Within r2SCAN+rVV10 with HSE06 band edges, monoclinic As2Te3 (100)/tetragonal NiSi3P4 (101) is found to have a valence band lineup (As2Te3 measured from NiSi3P4) of -0.0409 eV and a conduction band lineup (As2Te3 measured from NiSi3P4) of -0.288 eV. delafossite CuCrO2 (1-102)/tetragonal SrHCl (001) was studied in r2SCAN+rVV10 with HSE06 band edges, where its valence band lineup (CuCrO2 measured from SrHCl) equals 1.26 eV and its conduction band lineup (CuCrO2 measured from SrHCl) equals -0.522 eV. Within r2SCAN+rVV10 with HSE06 band edges, rhombohedral Ga2O3 (0001)/cubic GaSb (111)A is found to have a valence band lineup (Ga2O3 measured from GaSb) of -4.16 eV and a conduction band lineup (Ga2O3 measured from GaSb) of -0.139 eV. Within r2SCAN+rVV10 with HSE06 band edges, cubic NaF (100)/cubic KCl (100) is found to have a valence band lineup (NaF measured from KCl) of -1.87 eV and a conduction band lineup (NaF measured from KCl) of 0.368 eV. rhombohedral RbSmO2 (0001)/hexagonal GaS (0001) was studied in r2SCAN+rVV10 with HSE06 band edges (remark: 4f levels left out), where its valence band lineup (RbSmO2 measured from GaS) equals 1.35 eV and its conduction band lineup (RbSmO2 measured from GaS) equals 3.96 eV. Within r2SCAN+rVV10 with HSE06 band edges, rhombohedral Bi2Se3 (0001)/monoclinic Sc2Si2O7 (010) is found to have a valence band lineup (Bi2Se3 measured from Sc2Si2O7) of 1.38 eV and a conduction band lineup (Bi2Se3 measured from Sc2Si2O7) of -4.79 eV. I-43m Ca4Al6O13(100) on Fm-3m NaCl(100) was studied in r2SCAN+rVV10 with HSE06 band edges, where its valence band lineup (Ca4Al6O13 measured from NaCl) equals 0.383 eV and its conduction band lineup (Ca4Al6O13 measured from NaCl) equals -0.706 eV. cubic AlAs (110)/double perovskite Ca3WO6 (10-1) was studied in r2SCAN+rVV10 with HSE06 band edges, where its valence band lineup (AlAs measured from Ca3WO6) equals 3.16 eV and its conduction band lineup (AlAs measured from Ca3WO6) equals 0.521 eV. Within r2SCAN+rVV10 with HSE06 band edges, P63cm YInO3(11-20) on P-1 Nb2Se9(010) is found to have a valence band lineup (YInO3 measured from Nb2Se9) of -2.11 eV and a conduction band lineup (YInO3 measured from Nb2Se9) of -0.0268 eV. orthorhombic Sr2Ta2O7 (010)/tetragonal Ba2SnO4 (001), lattice match 2 was studied in r2SCAN+rVV10 with HSE06 band edges, where its valence band lineup (Sr2Ta2O7 measured from Ba2SnO4) equals -1.63 eV and its conduction band lineup (Sr2Ta2O7 measured from Ba2SnO4) equals -1.69 eV. Within r2SCAN+rVV10 with HSE06 band edges, chalcopyrite AgAlTe2 (101)/rhombohedral CuInO2 (01-12) is found to have a valence band lineup (AgAlTe2 measured from CuInO2) of 0.724 eV and a conduction band lineup (AgAlTe2 measured from CuInO2) of 0.999 eV. Within r2SCAN+rVV10 with HSE06 band edges, orthorhombic Sr2In2O5 (100)/trigonal Te (10-10), lattice match 2 is found to have a valence band lineup (Sr2In2O5 measured from Te) of -1.87 eV and a conduction band lineup (Sr2In2O5 measured from Te) of 0.0181 eV.